First-principles data

We ran HSE06 on O vacancy in the vicinity of the a-Al2O3/a-ZrO2 interface (3.2 Å from interface 1 in a-ZrO2, coordinated by 3 Zr) (remark: one site in one model; a metastable level; the glass itself may hold the carrier; this method missed its lab check; includes rebonding) and found that its vertical level above valence band of amorphous ZrO2 (charge 0 to +1) is 3.03 eV, its relaxation energy after the vertical transition (charge 0 to +1) is 1.32 eV and its mass-weighted displacement ΔQ between the charge states (+1/0) is 16.2 amu^½ Å.